Calculated properties

- OH-terminated SiO2(101) (α-cristobalite, single silanols, 4.9 OH nm⁻²), etch step (*NH)(*O)2SiF + HF(g) + HF(g) → (*NH)(*O)SiF2 + *OH + HF(g) (HF breaking the Si-O back bond, with a second HF as the proton's relay; NH in place of one of the site's O neighbours), simulation cell of 1.63 nm²: transition-state theory on rev-vdW-DF2//r2SCAN+rVV10 (remark: r2SCAN+rVV10 missed its lab check on barriers; a higher saddle may lie on the way) log10(k/s⁻¹) for barrier crossing from the adsorbed state at 25 °C -12.1, log10(k/s⁻¹) for barrier crossing from the adsorbed state at 250 °C -1.9
- hydroxylated α-Al2O3(0001), with 15.3 bridging OH per nm², reaction O-H* + SiH3Me → O-SiH2Me* + H2 (first ligand exchange), in-plane supercell area of 1.37 nm²: transition-state theory on r2SCAN+rVV10 (remark: this method missed its lab check on barriers; a higher saddle may lie on the way) log10(k/s⁻¹) from the adsorbed state at 300 °C 0.9, log10(k/s⁻¹) from the adsorbed state at 400 °C 2.4
- Si0.5Ge0.5(100), with OH on each dimer's Si and H on its Ge, on alternate sides of the row, etch step (*GeH)(*Si)2Si(OH) + H2O(g) + H2O(g) → (*GeH)(*Si)Si(OH)2 + *SiH + H2O(g) (H2O breaking the Si-Si back bond, with a second H2O as the proton's relay), at the Si that starts bonded to O at 1.66, Si at 2.35, Si at 2.36 and Ge at 2.47 Å, whose 2.36 Å bond breaks, 1.22 nm² cell: transition-state theory on HSE06-D3(BJ)//r2SCAN+rVV10 with a ωB97M-V cluster correction (remark: r2SCAN+rVV10 missed its lab check on barriers; one random arrangement of the alloy) log10(k/s⁻¹) for barrier crossing from the adsorbed state at 25 °C -19.8, log10(k/s⁻¹) for barrier crossing from the adsorbed state at 250 °C -6.8, log10(k/s⁻¹) for barrier crossing from the adsorbed state at 600 °C 0.1
- bare β-Si3N4(0001), reaction AlMe2* → AlMe* + Me* (further dissociation; following AlMe3 → AlMe2* + Me*; the grafted Al is bonded to three N and one Si of the surface), in-plane supercell area of 1.50 nm²: transition-state theory on rev-vdW-DF2//r2SCAN+rVV10 (remark: not checked against measurements; a ligand had already left the adsorbed group, unlike in the equation; a lower path may exist; the starting fragment isn't quite the equation's) log_10 of the elementary rate constant k in s⁻¹ for passage over the barrier at T = 100 °C -2.8, log_10 of the elementary rate constant k in s⁻¹ for passage over the barrier at T = 200 °C 0.4, log_10 of the elementary rate constant k in s⁻¹ for passage over the barrier at T = 300 °C 2.5, log_10 of the elementary rate constant k in s⁻¹ for passage over the barrier at T = 400 °C 3.9
- bare W(110) surface, reaction Et* → CH2=CH2* + H* (ligand's decomposition on a metal; following C2H6 → Et* + H), A = 1.13 nm² per surface cell: transition-state theory on r2SCAN+rVV10 log10 of the rate coefficient for crossing the barrier, in s⁻¹, at 100 °C 10.9, log10 of the rate coefficient for crossing the barrier, in s⁻¹, at 200 °C 11.3, log10 of the rate coefficient for crossing the barrier, in s⁻¹, at 300 °C 11.6, log10 of the rate coefficient for crossing the barrier, in s⁻¹, at 400 °C 11.8
- hydroxylated bixbyite In2O3(111), with 3.4 bridging OH per nm², reaction O-H* + AlCl3 → O-AlCl2* + HCl (first ligand exchange), 1.78 nm² cell: transition-state theory on HSE06-D3(BJ)//r2SCAN+rVV10 (remark: r2SCAN+rVV10 missed its lab check on barriers; the products lie above the transition state; the saddle may be that of another motion) log10(k/s⁻¹) from the adsorbed state at 100 °C -0.7, log10(k/s⁻¹) from the adsorbed state at 200 °C 2.2, log10(k/s⁻¹) from the adsorbed state at 300 °C 4.1, log10(k/s⁻¹) from the adsorbed state at 400 °C 5.4
- anatase TiO2(001) surface hydroxylated with 4.7 singly coordinated (terminal) OH per nm², reaction OH* + H2O2 → OOH* + H2O (surface group's replacement), A = 1.28 nm² per surface cell: transition-state theory on rev-vdW-DF2//r2SCAN+rVV10 (remark: not checked against measurements; a higher saddle may lie on the way; the products lie above the transition state) log10(k/s⁻¹) from the adsorbed state at 300 °C 7.4, log10(k/s⁻¹) from the adsorbed state at 400 °C 8.3
- 3C-SiC(001)-2×1, otherwise covered with H, reaction NH3(g) → NH2* + H* (dissociative adsorption) at the two atoms of one dimer (bare Si and bare Si), A = 1.52 nm² per surface cell: transition-state theory on r2SCAN+rVV10 (remark: this method missed its lab check on barriers) log10(k/s⁻¹) from the adsorbed state at 1100 °C 10.3, log10(k/s⁻¹) from the adsorbed state at 1350 °C 10.7, log10(k/s⁻¹) from the adsorbed state at 1600 °C 11.0
- unpassivated Ge(111)-2×2 surface with germanium adatoms, reaction In(CH3)3(g) → In(CH3)2* + CH3* (dissociative adsorption; In(CH3)2 goes to the Ge rest atom and CH3 to the Ge adatom) at an adatom and the nearest rest atom (bare Ge and bare Ge), A = 1.66 nm² per surface cell: transition-state theory on rev-vdW-DF2//r2SCAN+rVV10 (remark: r2SCAN+rVV10 missed its lab check on barriers) log10(k/s⁻¹) from the adsorbed state at 300 °C 10.8, log10(k/s⁻¹) from the adsorbed state at 400 °C 11.1, log10(k/s⁻¹) from the adsorbed state at 500 °C 11.3